Calculated properties

[harmonic transition-state theory on rev-vdW-DF2] the reaction CCN* → CN* + C* on Si-terminated tetragonal WSi2(112) (remark: this method missed its lab check on barriers): 200 °C forward rate constant, log10(k/s⁻¹) = -4.4, 300 °C forward rate constant, log10(k/s⁻¹) = -1.3, 400 °C forward rate constant, log10(k/s⁻¹) = 0.9
[harmonic transition-state theory on r²SCAN+rVV10//rev-vdW-DF2] elementary step cyclo[C(CH2CH3)CH2CH2CH2CH2CH2]* → cyclo[C(CH2CH3)CH2CH2CH2CH2CH]* + H* on the Ru(10-11) surface (remark: the same calculation in rev-vdW-DF2 missed its lab check on barriers): 200 °C forward rate constant, log10(k/s⁻¹) = 12.7, 300 °C forward rate constant, log10(k/s⁻¹) = 12.8, 400 °C forward rate constant, log10(k/s⁻¹) = 12.9, log10(k_rev/s⁻¹) at 300 °C, per site at unit coverages = 4.8
[harmonic transition-state theory on RPBE//rev-vdW-DF2] reaction of adsorbed Zn(C2H5)2 with adsorbed IrCl(CO)3 to form adsorbed Zn(C2H5)2Cl and Ir(CO)3 on Ir(111) (remark: a reactant or product has no intact minimum; further bonds break past the saddle): base-10 logarithm of the per-site forward rate constant in s⁻¹ at 200 °C and unit coverages = 11.6, base-10 logarithm of the per-site forward rate constant in s⁻¹ at 300 °C and unit coverages = 11.8, base-10 logarithm of the per-site forward rate constant in s⁻¹ at 400 °C and unit coverages = 11.9
[harmonic transition-state theory on optB88-vdW//rev-vdW-DF2] MoI2* → MoI* + I* on Mo(110) already carrying 10.7 × 10¹⁴ N adatoms/cm², slab cell with a surface area of 1.12 nm² (remark: the same calculation in rev-vdW-DF2 missed its lab check on clean surfaces' barriers; the surface itself rearranges; the layer has a lower arrangement that the search missed; the barrier may be too high, as the path starts above the reactants' lowest state; the layer rearranges into a higher form than its reference, and a lower one may exist): 200 °C forward rate constant, log10(k/s⁻¹) = -4.5, 300 °C forward rate constant, log10(k/s⁻¹) = -1.6, 400 °C forward rate constant, log10(k/s⁻¹) = 0.5
[harmonic transition-state theory on rev-vdW-DF2] breakdown of CHCCH already adsorbed on Ni/Si-terminated NiSi(111) into CHC* and CH* (remark: this method missed its lab check on barriers; the barrier may be too low, as DFT didn't follow the whole path): 200 °C forward rate constant, log10(k/s⁻¹) = -6.0, 300 °C forward rate constant, log10(k/s⁻¹) = -2.6, 400 °C forward rate constant, log10(k/s⁻¹) = -0.3, log10(k_rev/s⁻¹) at 300 °C, per site at unit coverages = 2.8
[harmonic transition-state theory on r²SCAN+rVV10//rev-vdW-DF2] the reaction CH3C(CH2)CH2* → CH3C(CH)CH2* + H* on W(110) (remark: the same calculation in rev-vdW-DF2 missed its lab check on barriers): 200 °C forward rate constant, log10(k/s⁻¹) = 9.8, 300 °C forward rate constant, log10(k/s⁻¹) = 10.5, 400 °C forward rate constant, log10(k/s⁻¹) = 11.0, log10(k_rev/s⁻¹) at 300 °C, per site at unit coverages = 4.8
[harmonic transition-state theory on RPBE//rev-vdW-DF2] cleavage of hydrogen from surface-bound CH2C, with CHC and H both staying adsorbed, on TaSi2(10-12) terminated by silicon (remark: the surface itself rearranges): 200 °C forward rate constant, log10(k/s⁻¹) = 2.3, 300 °C forward rate constant, log10(k/s⁻¹) = 4.3, 400 °C forward rate constant, log10(k/s⁻¹) = 5.7, log10(k_rev/s⁻¹) at 300 °C, per site at unit coverages = 4.0
[harmonic transition-state theory on optB88-vdW//rev-vdW-DF2] the reaction AlH2(Cp)* → AlH2* + (Cp)* on Al-terminated Al3Ti(110) (remark: the same calculation in rev-vdW-DF2 missed its lab check on barriers; the saddle is mainly another motion than the bond's breaking): 200 °C forward rate constant, log10(k/s⁻¹) = 5.3, 300 °C forward rate constant, log10(k/s⁻¹) = 6.7, 400 °C forward rate constant, log10(k/s⁻¹) = 7.7, log10(k_rev/s⁻¹) at 300 °C, per site at unit coverages = 9.7, log10 of the reaction probability per incident gas molecule at 300 °C = 0.0
[harmonic transition-state theory on r²SCAN+rVV10//rev-vdW-DF2] the reaction Zn(Me-amd)* → Zn* + Me-amd* on Ni(111), Me-amd: N,N'-dimethylacetamidinate (remark: the same calculation in rev-vdW-DF2 missed its lab check on barriers): 200 °C forward rate constant, log10(k/s⁻¹) = 10.6, 300 °C forward rate constant, log10(k/s⁻¹) = 10.8, 400 °C forward rate constant, log10(k/s⁻¹) = 10.9, log10(k_rev/s⁻¹) at 300 °C, per site at unit coverages = 6.9
[harmonic transition-state theory on r²SCAN+rVV10//rev-vdW-DF2] elementary step cyclo[CH2CH2CH2CH2CH2CH2CH2CH2]* → cyclo[CH2CH2CH2CH2CH2CH2CH2CH]* + H* on the Rh(111) surface (remark: the same calculation in rev-vdW-DF2 missed its lab check on barriers; the slab's lower magnetic state isn't used): 200 °C forward rate constant, log10(k/s⁻¹) = 7.1, 300 °C forward rate constant, log10(k/s⁻¹) = 8.2, 400 °C forward rate constant, log10(k/s⁻¹) = 8.9, log10(k_rev/s⁻¹) at 300 °C, per site at unit coverages = 7.2, log10 of the reaction probability per incident gas molecule at 300 °C = 0.0
[harmonic transition-state theory on RPBE//rev-vdW-DF2] bond cleavage in MoO2Cl2* forming MoO2Cl* + Cl* on Si-terminated tetragonal MoSi2(112) after preadsorption of 8.1 Cl atoms nm⁻², slab cell with a surface area of 1.24 nm² (remark: the surface itself rearranges; the layer rearranges into a higher form than its reference, and a lower one may exist; it may split as it lands; the layer has a lower arrangement that the search missed; may include a further rebuilding of the surface; no saddle was found on the path; may be too fast, as any rise to the separated fragments isn't counted; the reactant is unbound in this method, so this means little): 200 °C forward rate constant, log10(k/s⁻¹) = 7.8, 300 °C forward rate constant, log10(k/s⁻¹) = 8.9, 400 °C forward rate constant, log10(k/s⁻¹) = 9.7
[harmonic transition-state theory on rev-vdW-DF2] reaction Ru(C6H6)(chd)* → Ru(cyclo[CH2CHCHCHCHCH])(C6H6)* + H* on Ru/Si-terminated CsCl-type RuSi(110), chd: 1,3-cyclohexadiene (remark: this method missed its lab check on barriers): 200 °C forward rate constant, log10(k/s⁻¹) = 7.6, 300 °C forward rate constant, log10(k/s⁻¹) = 8.5, 400 °C forward rate constant, log10(k/s⁻¹) = 9.2, log10(k_rev/s⁻¹) at 300 °C, per site at unit coverages = 2.8, log10 of the reaction probability per incident gas molecule at 300 °C = -2.0
[harmonic transition-state theory on RPBE//rev-vdW-DF2] the reaction OH* → H* + O* on Si-terminated ZrSi2(021) (axes c < a < b): 200 °C forward rate constant, log10(k/s⁻¹) = 2.1, 300 °C forward rate constant, log10(k/s⁻¹) = 4.0, 400 °C forward rate constant, log10(k/s⁻¹) = 5.3, log10(k_rev/s⁻¹) at 300 °C, per site at unit coverages = -0.8
[harmonic transition-state theory on r²SCAN+rVV10//rev-vdW-DF2] the reaction SiHI* → SiH* + I* on Cu(111) (remark: the same calculation in rev-vdW-DF2 missed its lab check on barriers): 200 °C forward rate constant, log10(k/s⁻¹) = 12.3, 300 °C forward rate constant, log10(k/s⁻¹) = 12.2, 400 °C forward rate constant, log10(k/s⁻¹) = 12.2, log10(k_rev/s⁻¹) at 300 °C, per site at unit coverages = 7.1
[harmonic transition-state theory on RPBE//rev-vdW-DF2] the reaction CF3CHCHC(CF3)O* → CF3CCHC(CF3)O* + H* on Al-terminated θ-CuAl2(001): 200 °C forward rate constant, log10(k/s⁻¹) = -0.5, 300 °C forward rate constant, log10(k/s⁻¹) = 2.0, 400 °C forward rate constant, log10(k/s⁻¹) = 3.8, log10 of the reaction probability per incident gas molecule at 300 °C = -2.1
[harmonic transition-state theory on r²SCAN+rVV10//rev-vdW-DF2] the reaction SiCl2F2* → SiClF2* + Cl* on Si-terminated NiSi2(111) (remark: the same calculation in rev-vdW-DF2 missed its lab check on barriers): 200 °C forward rate constant, log10(k/s⁻¹) = 4.4, 300 °C forward rate constant, log10(k/s⁻¹) = 5.8, 400 °C forward rate constant, log10(k/s⁻¹) = 6.7, log10(k_rev/s⁻¹) at 300 °C, per site at unit coverages = -2.5, log10 of the reaction probability per incident gas molecule at 300 °C = -7.6
[harmonic transition-state theory on r²SCAN+rVV10//rev-vdW-DF2] the reaction Al(CH3CH(CH2)CH3)3Cl* + RhCl2* → Al(CH3CH(CH2)CH3)2Cl* + Rh(CH3CH(CH2)CH3)Cl2* on Al/Rh-terminated RhAl(110) (remark: the same calculation in rev-vdW-DF2 missed its lab check on barriers; a much lower path may exist; further bonds break past the saddle): base-10 logarithm of the per-site forward rate constant in s⁻¹ at 200 °C and unit coverages = -0.8, base-10 logarithm of the per-site forward rate constant in s⁻¹ at 300 °C and unit coverages = 1.6, base-10 logarithm of the per-site forward rate constant in s⁻¹ at 400 °C and unit coverages = 3.4
[harmonic transition-state theory on RPBE//rev-vdW-DF2] Ti(CH3)2Cl2* → Ti(CH3)Cl2* + CH3* on Al-terminated γ-TiAl(110) (remark: may include the slab's own magnetism): 200 °C forward rate constant, log10(k/s⁻¹) = 7.3, 300 °C forward rate constant, log10(k/s⁻¹) = 8.4, 400 °C forward rate constant, log10(k/s⁻¹) = 9.2, log10(k_rev/s⁻¹) at 300 °C, per site at unit coverages = 7.8
[harmonic transition-state theory on rev-vdW-DF2] cleavage of iodine from surface-bound SiF2I2, with SiF2I and I both staying adsorbed, on CoSi2(111) terminated by silicon (remark: this method missed its lab check on barriers): 200 °C forward rate constant, log10(k/s⁻¹) = 8.5, 300 °C forward rate constant, log10(k/s⁻¹) = 9.2, 400 °C forward rate constant, log10(k/s⁻¹) = 9.7, log10(k_rev/s⁻¹) at 300 °C, per site at unit coverages = -2.9, log10 of the reaction probability per incident gas molecule at 300 °C = -4.1
[harmonic transition-state theory on optB88-vdW//rev-vdW-DF2] reaction Sc(acac)3* + H* → Sc(acac)2* + Hacac* on Al/Sc-terminated Al3Sc(111), Hacac: acetylacetone (enol), acac: acetylacetonate (remark: the same calculation in rev-vdW-DF2 missed its lab check on barriers; DFT didn't follow the whole path): base-10 logarithm of the per-site forward rate constant in s⁻¹ at 200 °C and unit coverages = -8.3, base-10 logarithm of the per-site forward rate constant in s⁻¹ at 300 °C and unit coverages = -4.5, base-10 logarithm of the per-site forward rate constant in s⁻¹ at 400 °C and unit coverages = -1.8, log10(k_rev/s⁻¹) at 300 °C, per site at unit coverages = 7.6
[harmonic transition-state theory on rev-vdW-DF2] the reaction Ir(CH2CHCH2)2* + H* → Ir(CH2CHCH2)* + CH3CHCH2* on Si-terminated IrSi(011) (axes b < a < c) (remark: this method missed its lab check on barriers; the saddle is only one stage's, and another may be higher; DFT didn't follow the whole path): base-10 logarithm of the per-site forward rate constant in s⁻¹ at 200 °C and unit coverages = 2.2, base-10 logarithm of the per-site forward rate constant in s⁻¹ at 300 °C and unit coverages = 4.4, base-10 logarithm of the per-site forward rate constant in s⁻¹ at 400 °C and unit coverages = 5.9, log10(k_rev/s⁻¹) at 300 °C, per site at unit coverages = 0.3
[harmonic transition-state theory on r²SCAN+rVV10//rev-vdW-DF2] the reaction Al(iPr-amd)(CH3)2* → Al(CH3)2* + iPr-amd* on Al/Co-terminated CoAl(110), iPr-amd: N,N'-diisopropylacetamidinate (remark: the same calculation in rev-vdW-DF2 missed its lab check on barriers; the slab's lower magnetic state isn't used): 200 °C forward rate constant, log10(k/s⁻¹) = 12.3, 300 °C forward rate constant, log10(k/s⁻¹) = 12.5, 400 °C forward rate constant, log10(k/s⁻¹) = 12.7, log10(k_rev/s⁻¹) at 300 °C, per site at unit coverages = 8.6, log10 of the reaction probability per incident gas molecule at 300 °C = 0.0
[harmonic transition-state theory on optB88-vdW//rev-vdW-DF2] the reaction Al(C2H5)3F* + TaF4* → Al(C2H5)2F* + Ta(C2H5)F4* on Al-terminated Al3Ta(110) (remark: the same calculation in rev-vdW-DF2 missed its lab check on barriers; the saddle is only one stage's, and another may be higher; DFT didn't follow the whole path): base-10 logarithm of the per-site forward rate constant in s⁻¹ at 200 °C and unit coverages = 5.2, base-10 logarithm of the per-site forward rate constant in s⁻¹ at 300 °C and unit coverages = 6.4, base-10 logarithm of the per-site forward rate constant in s⁻¹ at 400 °C and unit coverages = 7.3, log10(k_rev/s⁻¹) at 300 °C, per site at unit coverages = 6.4
[harmonic transition-state theory on rev-vdW-DF2] surface reaction SiF3N(CH3)2* → SiF2N(CH3)2* + F* on the Ni-terminated δ-Ni2Si(100) surface (axes b < a < c) (remark: this method missed its lab check on barriers): 200 °C forward rate constant, log10(k/s⁻¹) = 2.1, 300 °C forward rate constant, log10(k/s⁻¹) = 3.8, 400 °C forward rate constant, log10(k/s⁻¹) = 5.0, log10(k_rev/s⁻¹) at 300 °C, per site at unit coverages = 2.3, log10 of the reaction probability per incident gas molecule at 300 °C = -5.2
[harmonic transition-state theory on optB88-vdW//rev-vdW-DF2] surface reaction CH3CH2C(O)CHCHCHCH* + O* ⟶ CH3CH2C(O)CCHCHCH* + OH* on the Co(0001) slab (remark: the same calculation in rev-vdW-DF2 missed its lab check on barriers): base-10 logarithm of the per-site forward rate constant in s⁻¹ at 200 °C and unit coverages = -1.1, base-10 logarithm of the per-site forward rate constant in s⁻¹ at 300 °C and unit coverages = 1.4, base-10 logarithm of the per-site forward rate constant in s⁻¹ at 400 °C and unit coverages = 3.2, log10(k_rev/s⁻¹) at 300 °C, per site at unit coverages = 2.8
[harmonic transition-state theory on r²SCAN+rVV10//rev-vdW-DF2] reaction Ti(N(CH3)2)2(NH2)Cl* → Ti(N(CH3)2)2(NH2)* + Cl* on N/Ti-terminated TiN(100) (remark: the same calculation in rev-vdW-DF2 missed its lab check on barriers): 200 °C forward rate constant, log10(k/s⁻¹) = 2.5, 300 °C forward rate constant, log10(k/s⁻¹) = 4.7, 400 °C forward rate constant, log10(k/s⁻¹) = 6.2
[harmonic transition-state theory on RPBE//rev-vdW-DF2] reaction Ta((CH3)3CN)(N(CH3)2)2N* → Ta((CH3)3CN)(N(CH3)2)N* + N(CH3)2* on N-terminated ε-TaN(10-11): 200 °C forward rate constant, log10(k/s⁻¹) = 2.1, 300 °C forward rate constant, log10(k/s⁻¹) = 3.6, 400 °C forward rate constant, log10(k/s⁻¹) = 4.7, log10(k_rev/s⁻¹) at 300 °C, per site at unit coverages = -2.4
[harmonic transition-state theory on rev-vdW-DF2] CH3OH(ads) → CH3O(ads) + H(ads) on NiAl(110) with mixed Al/Ni termination (remark: this method missed its lab check on barriers): 200 °C forward rate constant, log10(k/s⁻¹) = 8.7, 300 °C forward rate constant, log10(k/s⁻¹) = 9.3, 400 °C forward rate constant, log10(k/s⁻¹) = 9.8, log10(k_rev/s⁻¹) at 300 °C, per site at unit coverages = 4.0, log10 of the reaction probability per incident gas molecule at 300 °C = -0.8
[harmonic transition-state theory on RPBE//rev-vdW-DF2] the reaction SiClF* → SiF* + Cl* on Si-terminated NbSi2(10-12): 200 °C forward rate constant, log10(k/s⁻¹) = 9.5, 300 °C forward rate constant, log10(k/s⁻¹) = 10.0, 400 °C forward rate constant, log10(k/s⁻¹) = 10.3, log10(k_rev/s⁻¹) at 300 °C, per site at unit coverages = 5.1
[harmonic transition-state theory on rev-vdW-DF2] reaction TiCpCl* → TiCl* + (Cp)* on Si-terminated C54-TiSi2(111) precovered with 8.8 Si per nm², slab cell with a surface area of 1.36 nm² (remark: this method missed its lab check on clean surfaces' barriers; the saddle is mainly another motion than the bond's breaking): 200 °C forward rate constant, log10(k/s⁻¹) = 0.2, 300 °C forward rate constant, log10(k/s⁻¹) = 2.5, 400 °C forward rate constant, log10(k/s⁻¹) = 4.2, log10(k_rev/s⁻¹) at 300 °C, per site at unit coverages = 10.9
[harmonic transition-state theory on rev-vdW-DF2] cleavage of hydrogen from surface-bound CH2NH2, with CHNH2 and H both staying adsorbed, on Mo3Si(110) terminated by silicon (remark: this method missed its lab check on barriers): 200 °C forward rate constant, log10(k/s⁻¹) = 4.3, 300 °C forward rate constant, log10(k/s⁻¹) = 5.7, 400 °C forward rate constant, log10(k/s⁻¹) = 6.8, log10(k_rev/s⁻¹) at 300 °C, per site at unit coverages = 9.6
[harmonic transition-state theory on rev-vdW-DF2] CH2C(ads) → CHC(ads) + H(ads) on IrAl(110) with mixed Al/Ir termination (remark: this method missed its lab check on barriers): 200 °C forward rate constant, log10(k/s⁻¹) = 3.4, 300 °C forward rate constant, log10(k/s⁻¹) = 5.1, 400 °C forward rate constant, log10(k/s⁻¹) = 6.4, log10(k_rev/s⁻¹) at 300 °C, per site at unit coverages = 3.3